Simulation summary

r²SCAN+rVV10 predicts that Cl3TlV (#194) has a ρ_calc of 5.00 g cm⁻³, a ΔE vs. competing phases of -26 meV/atom and a cohesive energy (E_coh) of 3.82 eV/atom.
r²SCAN+rVV10 gives Ca2C3 (Pa-3) a ΔEf of -0.26 eV/atom.
DFT-PBEsol predicts that Ag2CaCrO5 (#140) has a volume per atom of 13.7 Å³/atom.
HSE06+D3 gives SSn (#62) a ΔEf of -0.54 eV/atom. Experiment gives SSn (Pnma) a formation enthalpy of -100 kJ/mol (298 K).